| Crystal | Symmetry | Case | Functional | Remark | Result |
|---|---|---|---|---|---|
| Ga vacancy point defect near the junction of GaN(0001) and Al0.5Ga0.5N lattice-coherent with it in the plane | - | 1.0 Å inside GaN from interface 1 (GaN Ga face (0001) against Al0.5Ga0.5N), bonded to 4 N, EF at the top of the GaN valence band, μ_Ga = μ(α-Ga) | HISS | one site in one model; the defect moves or rebonds away from this site; a hybrid's energy for a metal is a doubtful reference; not checked against measurements | ΔEf, charge state +2 6.42 eV |
| NH2/H-terminated Si(100)-(2×1) (one of each per dimer, all NH2 on the same side of the dimer row) | - | intact adsorbed SiH2I2, θ = 0.85 nm⁻² | r²SCAN on r²SCAN+rVV10 geometries | at best metastable, as a reacted form is lower | change in the vacuum energy level from the adsorbate-free to the adsorbate-covered surface 1.21 eV |
| bare θ-TaN(0001), ending in Ta | - | F atom (bonded to 3 Ta of the surface; one of 2 alike) of reacted MoF6 (split into F4Mo (on Ta) and 2 × F (on Ta)), θ = 1.12 nm⁻² | r²SCAN ΔSCF on r²SCAN+rVV10 geometries | not checked against measurements; the surface is metastable, as it has a lower form; other products may be lower | BE(F 1s) + Φ(adsorbate-free surface) − BE(F 1s, F bonded to Mo in MoF6 gas) -2.21 eV; F 1s BE shift, initial-state part (adsorbate-free surface WF added, reference: F bonded to Mo in gas-phase MoF6) 0.44 eV; electronic relaxation part of the work-function-corrected fluorine 1s XPS shift vs. F attached to Mo in MoF6 vapour (Φ of the adsorbate-free surface added) -2.65 eV |
| HF2⁻ attack cleaving the Si–O bond of Si(CH3)2–O in the cyclic cluster Si(CH3)2O(SiH2O) modelling a low-k organosilicate, in aqueous solution | - | 3 additional explicit water molecules, 1 M etchant, associative mechanism | PBE0-D3(BJ)/SMD//B3LYP-D4 | this method missed its lab check; the change with temperature is unreliable | common logarithm of the transition-state theory (TST) rate per bond per second in 1 molar etchant at 80 °C 5.7 |
| CdSe | P63mc | Mg on Cd's site at the I2 stacking fault on (0001), charge 0, relative to its site in the bulk | HSE06 on r²SCAN geometries (VASP) | not checked against measurements | site energy ΔE in a cubic stacking environment, 0.4 Å from the centre of the planar defect towards the cation-terminated face 0.007 eV; site energy E_site in cubic (ABC) stacking at a distance of 3.1 Å from the central plane of the fault in the anion-face direction 0.002 eV |
| GaN | - | Cd-In pair (Cd_Ga–In_Ga), charge 0, spin 1/2, about Cs symmetry, nucleus: Cd with 4 N at 2.14 to 2.25 Å, part of the defect, 2.25 Å from the atom with the most spin | DD-PBE0 on HSE06 geometries | the isotropic part lacks core polarization | isotropic part of the hyperfine interaction with cadmium-111 380 MHz; ¹¹¹Cd dipolar hyperfine constant A_dip (A∥ = A_iso + 2A_dip) -44.2 MHz |
| α-cristobalite SiO2(101) surface with 4.9 single silanol groups per nm² | - | band of the O-H stretch of weakly hydrogen-bonded OH bonded to Si (2 modes per cell) at the reacting site after the step O-H* + HfCl4 → O-HfCl3* + HCl, cell area 1.6 nm² | rev-vdW-DF2 | the product may have lower forms | mean bond length ⟨r⟩ of the stretching bonds 0.974 Å |
| the aqueous cleavage of the In-As bond of In(OH)2(H2O)-AsH2 (a cluster model of InAs) by water | - | 2 further explicit waters, in pure water, hydrolysis | LC-ωPBE-D3(BJ)/SMD//B3LYP-D4 | this method missed its lab check; includes the metal's uptake of water; the metal may hold too few waters | Gibbs free energy of association of the separated reactants into the reactant complex at 25 °C -2.8 kJ/mol; ΔG(TS1) relative to reactants at infinite separation, 3 H transfers, 25 °C 85.2 kJ/mol; Gibbs free energy of the intermediate (bond intact, no new ligand other than water on the metal) relative to the separated reactants at 25 °C 37.9 kJ/mol; free energy of the second transition state (In–As bond breaking) relative to the isolated reactants at 25 °C 48.2 kJ/mol; free energy of the product complex with respect to the isolated reactants at 25 °C 41.8 kJ/mol |